First-principles data

monoclinic HfO2 in No. 14, complex of a Nb-for-Hf substitution and an O monovacancy, at the O site with 3 Hf neighbors (average distance 2.08 Å), spin moment 0 μB in the +3 charge state and 1 μB in the +2 charge state / HSE06 (remark: the pair isn't bound at some charges; from an extrapolated curve; such barriers missed their lab check, and real ones can be far lower) / height of the crossing point above the initial-state minimum in the configuration coordinate diagram, electron capture at q = +3 0.68 eV